Computed values

1. BaCF in C2/m: r²SCAN average vibrational frequency of the barium atoms 98 1/cm, average vibrational frequency of the carbon atoms 499 1/cm, average vibrational frequency of the fluorine atoms 206 1/cm
2. tetragonal Sc2CrIr5B2 in P4/mbm: r²SCAN average vibrational frequency of the scandium atoms 232 1/cm, average vibrational frequency of the chromium atoms 243 1/cm, average vibrational frequency of the iridium atoms 136 1/cm, average vibrational frequency of the boron atoms 509 1/cm
3. rhombohedral SnTe: r2SCAN+rVV10 average vibrational frequency of the tin atoms 74 1/cm, average vibrational frequency of the tellurium atoms 84 1/cm
4. Rb2P3 in Fmmm: r2SCAN+rVV10 average vibrational frequency of the rubidium atoms 74 1/cm, average vibrational frequency of the phosphorus atoms 247 1/cm